{"compound": "Rh3NiZn4", "space_group": "P4/mmm", "method": "GGA-PBEsol", "elastic constant C33 [GPa]": 260.6, "elastic constant C44 [GPa]": 117.3, "Poisson's ratio (Hill average)": 0.316}
{"compound": "NiCu3Al2", "space_group": "P3m1", "method": "GGA-PBEsol", "elastic constant C33 [GPa]": 249.9, "elastic constant C44 [GPa]": 45.01, "Poisson's ratio (Hill average)": 0.363}
{"compound": "Ga2TeSe4", "space_group": "I4/m", "method": "GGA-PBEsol", "elastic constant C33 [GPa]": 83.55, "elastic constant C44 [GPa]": 17.65, "highest zone-centre vibration of the computed cell [cm⁻¹]": 279.2, "Poisson's ratio (Hill average)": 0.150, "longitudinal speed of sound in a polycrystal [km/s]": 3.059, "transverse speed of sound in a polycrystal [km/s]": 1.964}
{"compound": "V7Co6", "space_group": "R-3m", "method": "GGA-PBEsol", "elastic constant C33 [GPa]": 408.5, "elastic constant C44 [GPa]": 104.0, "Poisson's ratio (Hill average)": 0.279, "longitudinal speed of sound in a polycrystal [km/s]": 7.292, "transverse speed of sound in a polycrystal [km/s]": 4.040, "elastic Debye temperature [K]": 593.4}
{"compound": "Pt7Pd2", "space_group": "P-31m", "method": "GGA-PBEsol", "elastic constant C33 [GPa]": 391.6, "elastic constant C44 [GPa]": 58.96, "Poisson's ratio (Hill average)": 0.382, "longitudinal speed of sound in a polycrystal [km/s]": 4.319, "transverse speed of sound in a polycrystal [km/s]": 1.890, "elastic Debye temperature [K]": 258.2}
{"compound": "Ta5Nb4Pd", "space_group": "P4/mmm", "method": "GGA-PBEsol", "elastic constant C33 [GPa]": 280.8, "elastic constant C44 [GPa]": 46.65, "Poisson's ratio (Hill average)": 0.376, "longitudinal speed of sound in a polycrystal [km/s]": 4.532, "transverse speed of sound in a polycrystal [km/s]": 2.020, "elastic Debye temperature [K]": 262.3}
{"compound": "La3ZnAl3Si2", "space_group": "P-62m", "method": "GGA-PBEsol", "elastic constant C33 [GPa]": 131.3, "elastic constant C44 [GPa]": 70.26, "Poisson's ratio (Hill average)": 0.280, "longitudinal speed of sound in a polycrystal [km/s]": 4.944, "transverse speed of sound in a polycrystal [km/s]": 2.735, "elastic Debye temperature [K]": 325.1}
{"compound": "NiAu2Sb6", "space_group": "P-31m", "method": "GGA-PBEsol", "elastic constant C33 [GPa]": 102.0, "elastic constant C44 [GPa]": 45.94, "Poisson's ratio (Hill average)": 0.323, "longitudinal speed of sound in a polycrystal [km/s]": 3.773, "transverse speed of sound in a polycrystal [km/s]": 1.930, "elastic Debye temperature [K]": 222.6}
{"compound": "La3PtTe2", "space_group": "I4/mmm", "method": "GGA-PBEsol", "elastic constant C33 [GPa]": 139.0, "elastic constant C44 [GPa]": 18.72, "Poisson's ratio (Hill average)": 0.313, "longitudinal speed of sound in a polycrystal [km/s]": 3.553, "transverse speed of sound in a polycrystal [km/s]": 1.853, "elastic Debye temperature [K]": 196.7}
{"compound": "Sc5Bi4Se", "space_group": "I4/mmm", "method": "GGA-PBEsol", "elastic constant C33 [GPa]": 157.9, "elastic constant C44 [GPa]": 23.99, "Poisson's ratio (Hill average)": 0.275, "longitudinal speed of sound in a polycrystal [km/s]": 3.896, "transverse speed of sound in a polycrystal [km/s]": 2.171, "elastic Debye temperature [K]": 246.4}
{"compound": "InSnSe3", "space_group": "P-31m", "method": "rVV10", "elastic constant C33 [GPa]": 34.21, "elastic constant C44 [GPa]": 3.06, "Poisson's ratio (Hill average)": 0.346}
{"compound": "Mg4IrRh3", "space_group": "R-3m", "method": "GGA-PBEsol", "elastic constant C33 [GPa]": 253.1, "elastic constant C44 [GPa]": 55.76, "Poisson's ratio (Hill average)": 0.295, "longitudinal speed of sound in a polycrystal [km/s]": 5.093, "transverse speed of sound in a polycrystal [km/s]": 2.745, "elastic Debye temperature [K]": 372.8}
{"compound": "Sc2ZrAlSi", "space_group": "P4/mmm", "method": "GGA-PBEsol", "elastic constant C33 [GPa]": 236.2, "elastic constant C44 [GPa]": 27.63, "Poisson's ratio (Hill average)": 0.241, "longitudinal speed of sound in a polycrystal [km/s]": 6.443, "transverse speed of sound in a polycrystal [km/s]": 3.763, "elastic Debye temperature [K]": 434.3}
{"compound": "IrGaO4", "space_group": "I4_1md", "method": "HSE", "elastic constant C33 [GPa]": 471.1, "elastic constant C44 [GPa]": 114.0, "Poisson's ratio (Hill average)": 0.312}
{"compound": "CsBiSTe", "space_group": "R3m", "method": "GGA-PBEsol", "elastic constant C33 [GPa]": 57.62, "elastic constant C44 [GPa]": 20.38, "Poisson's ratio (Hill average)": 0.274, "longitudinal speed of sound in a polycrystal [km/s]": 3.031, "transverse speed of sound in a polycrystal [km/s]": 1.690, "elastic Debye temperature [K]": 172.4}
{"compound": "BeCu2Cl4", "space_group": "I-42m", "method": "GGA-PBEsol", "elastic constant C33 [GPa]": 51.40, "elastic constant C44 [GPa]": 20.32, "Poisson's ratio (Hill average)": 0.326, "longitudinal speed of sound in a polycrystal [km/s]": 3.852, "transverse speed of sound in a polycrystal [km/s]": 1.959, "elastic Debye temperature [K]": 242.7}
{"compound": "V4MoRh5", "space_group": "P4/mmm", "method": "GGA-PBEsol", "elastic constant C33 [GPa]": 426.7, "elastic constant C44 [GPa]": 146.0, "Poisson's ratio (Hill average)": 0.302}
{"compound": "HfZrAsP", "space_group": "P-6m2", "method": "GGA-PBEsol", "elastic constant C33 [GPa]": 248.4, "elastic constant C44 [GPa]": 135.4, "Poisson's ratio (Hill average)": 0.253, "longitudinal speed of sound in a polycrystal [km/s]": 5.512, "transverse speed of sound in a polycrystal [km/s]": 3.168, "elastic Debye temperature [K]": 395.6}
{"compound": "MgTiTa", "space_group": "P4/nmm", "method": "GGA-PBEsol", "elastic constant C33 [GPa]": 84.42, "elastic constant C44 [GPa]": 64.44, "Poisson's ratio (Hill average)": 0.272}
{"compound": "Zr3Rh2PdAl3", "space_group": "P-62m", "method": "GGA-PBEsol", "elastic constant C33 [GPa]": 158.8, "elastic constant C44 [GPa]": 84.60, "Poisson's ratio (Hill average)": 0.357, "longitudinal speed of sound in a polycrystal [km/s]": 5.525, "transverse speed of sound in a polycrystal [km/s]": 2.605, "elastic Debye temperature [K]": 339.6}
{"compound": "Hf3RuCu2", "space_group": "P4/mmm", "method": "GGA-PBEsol", "elastic constant C33 [GPa]": 202.6, "elastic constant C44 [GPa]": 63.79, "Poisson's ratio (Hill average)": 0.347, "longitudinal speed of sound in a polycrystal [km/s]": 4.274, "transverse speed of sound in a polycrystal [km/s]": 2.071, "elastic Debye temperature [K]": 272.8}
{"compound": "Sc2Hf2Co3", "space_group": "R-3m", "method": "GGA-PBEsol", "elastic constant C33 [GPa]": 196.3, "elastic constant C44 [GPa]": 75.93, "Poisson's ratio (Hill average)": 0.314, "longitudinal speed of sound in a polycrystal [km/s]": 4.777, "transverse speed of sound in a polycrystal [km/s]": 2.488, "elastic Debye temperature [K]": 325.8}
{"compound": "NbV5", "space_group": "P-3m1", "method": "GGA-PBEsol", "elastic constant C33 [GPa]": 227.1, "elastic constant C44 [GPa]": 57.57, "Poisson's ratio (Hill average)": 0.401, "longitudinal speed of sound in a polycrystal [km/s]": 5.928, "transverse speed of sound in a polycrystal [km/s]": 2.416, "elastic Debye temperature [K]": 339.9}
{"compound": "Rh3BSn", "space_group": "I4/mcm", "method": "GGA-PBEsol", "elastic constant C33 [GPa]": 347.2, "elastic constant C44 [GPa]": 50.33, "Poisson's ratio (Hill average)": 0.364, "longitudinal speed of sound in a polycrystal [km/s]": 5.441, "transverse speed of sound in a polycrystal [km/s]": 2.514, "elastic Debye temperature [K]": 352.2}